Computed values

rhombohedral AlZnAsSe [R3m], cobalt incorporated on the aluminum sublattice (Co<sub>Al</sub>) | r²SCAN, against HSE06's band edges | defect's donor level, below the conduction-band bottom 2.21 eV | defect's acceptor level, above the valence-band top 0.76 eV | defect's deepest level, from the nearer band edge 0.76 eV
tetragonal LiRbTe [P4/nmm] | TDDFT on the F centre (PBE0, in an embedded cluster) | mean energy of the F centre's absorption band by TDDFT 2.00 eV | photon energy of the lowest part of the F centre's band by TDDFT 1.87 eV | splitting of the F centre's band by TDDFT 0.18 eV
orthorhombic GaAsSe<sub>3</sub> [Cmc2<sub>1</sub>] | hybrid DFT (HSE06) | theoretical band gap 0.90 eV
orthorhombic PtRh<sub>2</sub> [Pnma], (210) surface | DFT (r2SCAN) | work function 5.34 eV
Zr3GaC4 [Pm-3m] | DFT (r2SCAN) | formation energy -0.30 eV/atom
orthorhombic Sc<sub>4</sub>SeS<sub>2</sub> [Cmcm] | DFT (r2SCAN) | volume 19.2 Å³/atom
tetragonal GaRu<sub>4</sub>Zr<sub>3</sub> [P4/mmm], germanium dissolved at low concentration | DFT (r2SCAN) | heat of solution of Ge -0.88 eV | heat of solution of Ge at saturation 0.28 eV | change of volume by one atom of Ge -8.3 Å³
ZrAl3-type Pd<sub>3</sub>Mg, sulfur at an interstitial site (S<sub>i</sub>) | DFT (r2SCAN) | binding energy of one added S atom 0.22 eV | volume that one added S atom takes up 23.8 Å³ | change of the cell's net moment with one S atom added 0.00 μB
triclinic ScGa<sub>17</sub>O<sub>42</sub>As<sub>6</sub> [P1] | r²SCANh | formation energy -1.92 eV/atom
Hg8Zn3MoTe12 [P1], (010) surface | r²SCAN+rVV10 | surface energy 0.30 J/m2
CaGeO<sub>3</sub> perovskite [Pnma], ion: Mn2+, site: Ca | r²SCAN+U, scaled to measurement (remark: relaxed in a mixed state, so perhaps too high) | energy of Mn²⁺'s emission from r2SCAN+U 2.656 eV
triclinic TaMnO<sub>4</sub> [P-1] | r²SCAN+U | swelling on filling with Li 14.3 % | mean voltage on filling with Li 2.56 V | energy above rivals once filled with Li 52 meV per atom | Li atoms taken up per formula unit 1 | mean binding energy of Li in the voids 2.56 eV
tetragonal Pt<sub>3</sub>Co<sub>2</sub> [I4/mmm], (001) surface | DFT (r2SCAN) | surface energy 1.64 J/m2
tetragonal InZn<sub>6</sub>AgTe<sub>8</sub> [P-42m], neutral silver-site vacancy (V<sub>Ag</sub>) | r²SCAN+rVV10 | change of the net moment by a vacancy 0.00 μB
B27 TiSi, nitrogen at an interstitial site (N<sub>i</sub>) | DFT (r2SCAN) | binding energy of one added N atom -0.46 eV | volume that one added N atom takes up 6.0 Å³ | change of the cell's net moment with one N atom added 0.00 μB
monoclinic AlRhSi [P2<sub>1</sub>/m] | DFT (r2SCAN) | density 5.65 g/cm³ | energy above competing phases 182 meV/atom | states at Fermi level 0.41 per eV per atom